{"compound": "indium monotelluride (InTe)", "space_group": "Fm-3m", "method": "DFT-PBE", "net magnetization [μB per atom]": 0.00}